{"compound": "amorphous SiOCN network in which 11% of the atoms are hydrogen (simulation cell Si40O40N18C10H14)", "system": "reaction Si-C + HBr → Si-Br + H-C of one molecule with one Si-C bond, at one 1.84 Å bond picked as typical, with the attacked Si bonded to 1 O and 3 C, and the leaving C to 2 H and 2 Si at angles of 105°, 109° and 114° to the bond, with the molecule beside it, before it reacts", "method": "r²SCAN+rVV10", "remark": "the glass is a bond-switching model", "Bader charge on Si at the site of attack [e]": 2.88, "net Bader charge on the departing C [e]": -1.49, "Bader charge on the Br atom of the molecule [e]": -0.18, "Bader charge of the transferred hydrogen [e]": 0.19}